First-principles data

anti-bixbyite zinc nitride, interstitial Na (Na_i)
functional: r²SCAN
remark: may include the filling of a band
insertion voltage V_ins (one Na atom added): -1.94 V